At the r²SCAN level, interstitial H in amorphous In-Si-O with an In/Si atomic ratio of 14/1 (sample #3 (152 atoms), Fermi level at the CBM, relative to ½H$_2$) (remark: a learned potential made the glass; not checked against measurements; the trap may ionise in a larger cell; includes a lasting rearrangement of the glass) shows a formation energy at the most stable site (charge -1, as a hydroxyl beside two trapped electrons) of 0.34 eV.
According to HISS, interstitial H in amorphous In-Ga oxide (In:Ga = 1:2) (180-atom sample no. 8, Fermi level at the conduction band minimum, against ½H2) (remark: a learned potential made the glass; not checked against measurements; includes a lasting rearrangement of the glass) has a formation energy at the most stable site (charge -1, as a hydroxyl beside two trapped electrons) of -0.35 eV.
At the HSE06 level, interstitial H in amorphous In-Hf-Zn oxide (In:Hf:Zn = 3:1:2) (145-atom sample no. 6, Fermi level at the conduction band minimum, against ½H2) (remark: a learned potential made the glass; not checked against measurements; includes a lasting rearrangement of the glass) shows a formation energy at the most stable site (charge -1, as a hydroxyl beside two trapped electrons) of -0.83 eV.
At the HISS level, interstitial H in amorphous In-Ga-Mg oxide (In:Ga:Mg = 1:1:1) (154-atom sample no. 2, Fermi level at the conduction band minimum, against ½H2) (remark: a learned potential made the glass; not checked against measurements) shows a formation energy at the most stable site (charge +1) of -0.19 eV and a formation energy at the most stable site (charge -1, counting only the hydride at -1) of 0.13 eV.
At the r²SCAN level, interstitial H in amorphous In-Sn-Zn oxide (In:Sn:Zn = 4:1:1) (150-atom sample no. 3, Fermi level at the conduction band minimum, against ½H2) (remark: a learned potential made the glass; not checked against measurements; the trap may ionise in a larger cell; includes a lasting rearrangement of the glass) shows a formation energy at the most stable site (charge -1, as a hydroxyl beside two trapped electrons) of 0.63 eV.